1. Sr<sub>2</sub>Ge<sub>3</sub>Al (P-6m2): HISS (remark: doubtful) density of electronic states g(E) within roughly 0.2 eV on either side of the Fermi level 0.382 states/eV per atom